When NaMg30AlO32 (P4/mmm, #123) is calculated with r²SCAN, the density is 3.60 g/cm³, the energy above competing phases is 13 meV/atom and the cohesive energy is 5.25 eV/atom. When Sc2S (R-3m, #166) is calculated with r²SCAN, the magnetic moment is 0.0 μB/atom. When ZrCd(102) surface (P4/nmm, #129) (slab: large) is calculated with RPBE, the adsorption energy of O by RPBE is -3.19 eV. When Ag2CdSnTeSe3 (Cm, #8) is calculated with r2SCAN+rVV10, the magnetic moment is 0.0 μB/atom. We ran r2SCAN+U on Ca24Co5AlO36 (P-3) (remark: the magnetic order is undecided) and found that its largest atomic moment is 1.09 μB, its magnetisation is 0.09 T, its size of the spin polarisation at Fermi level is 97 % and its lead of parallel spins over the best other order is 1 meV per magnetic atom. We ran r2SCAN+rVV10 on LaOs2As2(100) surface (P4/nmm, #129) and found that its surface energy is 1.5 J/m2. We ran the study of doping limits (r2SCAN+rVV10, against HSE06's band edges) on CdZnSn2As4 (I-4, #82) and found that its n-type doping limit below the conduction-band bottom is -0.54 eV, its p-type doping limit above the valence-band top is -0.04 eV and its lower doping limit is -0.54 eV. In experiments on Ag0.5In0.5ZnS2 (alloy), the optical gap is 1.95 eV (solid solution of ZnS and AgInS2). We ran HSE06 on AgZn2InS4 (I-42m) and found that its calculated least direct gap is 2.18 eV and its calculated band gap with spin-orbit coupling is 2.17 eV. When Pd4S (P-421c) is calculated with r²SCAN, the magnetic moment is 0.0 μB/atom. We ran r²SCAN on Ti2MoB6 (P6/mmm) and found that its density is 5.55 g/cm³, its energy above competing phases is 32 meV/atom, its cohesive energy is 6.65 eV/atom and its states at Fermi level is 0.30 per eV per atom. When a neutral Fe vacancy in FeAlF5 (Immm) is calculated with r2SCAN+U, the change of the net moment by a vacancy is 6 μB. We ran r²SCAN on Ba3IrO5 (P4/mmm, #123) and found that its shear modulus is 51 GPa and its Young's modulus is 132 GPa. We ran r²SCAN on SrBe8Cd7Sn16P32(210) surface (P-4, #81) (remark: may be polar) and found that its surface energy is 0.8 J/m2. As measured, CuFeO2 (R-3m) has a formation enthalpy of -127.3 kcal/mol (single crystal, 298 K). When delafossite CuFeO2 (R-3m, #166) is calculated with HSE06, the formation energy is -1.3 eV/atom. We ran HSE06 on Cs2SrBr4 (I4/mmm, #139) and found that its calculated band gap is 5.3 eV. We ran HSE06 (on a learned potential's structures, which DFT didn't relax again where its forces were small, with any size correction from that potential's own relaxations, and in HSE06's lattice) on MgZrO3 (R-3, #148) (ion: Cu, by: interstitial, directions: 1) and found that its migration barrier for interstitial Cu along the easiest path, by HSE06 is 1.362 eV.